Formula  Symmetry  Functional  Result
SnRhLiO<sub>4</sub>  Imma  r2SCAN meta-GGA  per-atom electron population of the occupied Rh(4d) states 7.3; occupied Rh 4d band center relative to the valence band maximum -2.00 eV; per-atom electron population of the occupied Sn(5s) states 0.7; occupied Sn 5s band center relative to the valence band maximum -7.23 eV; per-atom electron population of the occupied Sn(5p) states 0.9; occupied Sn 5p band center relative to the valence band maximum -5.42 eV
AgRuLa<sub>2</sub>N  P4/mmm  r2SCAN meta-GGA  per-atom electron population of the occupied Ag(4d) states 9.7; E<sub>F</sub>-referenced center of mass of the occupied Ag 4d partial DOS -5.24 eV; per-atom electron population of the occupied N(2p) states 3.9; E<sub>F</sub>-referenced center of mass of the occupied N 2p partial DOS -4.82 eV